Computed values

compound, symmetry, system, theory, remark, maximum atom-resolved spin moment [μB], lab value
K2MnI5, I4mm, -, r2SCAN, -, 4.104, -
cristobalite-type GeO2, P41212, "neutral Ge-site vacancy (VGe), 24-atom cell", r2SCAN, doubtful, 0.857, -
CdCl2-type CoCl2, -, -, r²SCAN+rVV10, -, 2.624, "ordered moment = 3.1 μB (rhombohedral, for Co, neutron diffraction)"
CsVI3, P63/mmc, "(10-10) surface, 13.8 Å film", HSE06, not the ground state, 2.811, -
tetragonal VO2(100) surface, I4/m, 15.0 Å film, HSE03, -, 1.081, -
tetragonal Sc5Co4Sn(110) surface, P4/mmm, 4.3 Å film, HSE12s, doubtful, 2.113, -
rhombohedral CdNiC2O6, R-3, -, SOGGA, -, 1.582, -
Mg3Ni5O8, R-3m, -, r²SCAN+rVV10, not the ground state, 1.700, -
orthorhombic In2VO5(001) surface, Cmcm, 15.4 Å film, r2SCAN, -, 0.873, -
rhombohedral BaNi4O8, R-3m, "Mg atom occupying a Ni lattice site (MgNi) (site 2 of 2), 1 in 8", r2SCAN, "doubtful: the cells may differ in a second way, such as a distortion that only some of them made, so their differences needn't come from the stated change", 0.847, -
triclinic K5SrNa2Ag4As4, P1, close pair, r2SCAN, doubtful, 0.025, -
orthorhombic Sb2SeTe2, Pnma, "As atom occupying a Se lattice site (AsSe), 1 in 8", r2SCAN, -, 0.451, -
orthorhombic Nb2TiVO8(100) surface, Imm2, 10.0 Å film, r2SCAN, doubtful: a label or description may not fit the structure that was computed, 1.958, -
monoclinic K2VBr6(001) surface, C2/m, 11.8 Å film, HSE06, -, 1.062, -
monoclinic Ca2CuF8(100) surface, C2/m, 8.9 Å film, r2SCAN, -, 0.591, -
Ba2TbSbO6, Fm-3m, -, PBEsol, -, 5.787, -
monoclinic CuFeI4, C2, -, PBEsol, -, 3.438, -
trigonal KLiMnCl6(11-20) surface, P312, 6.2 Å film, PBEsol, -, 2.911, -
PuOCl, P4/nmm, "(100) surface, 7.9 Å film", HISS, -, 4.363, -
monoclinic FeAsO4(001) surface, P21/c, 11.0 Å film, HISS, not the ground state, 4.168, -
Rb2VF2Br4, I4/mmm, -, HSE03, -, 1.006, -
monoclinic RbSmC2O6(001) surface, C2/c, 6.7 Å film, HSE06, -, 4.908, -
Cs2MnBr6, -, "(111) thin film, about 12 Å thick (on the ordered crystal's own axes)", LDA, -, 2.848, -
orthorhombic BaCu3O4, Cmmm, -, AM05, -, 0.002, -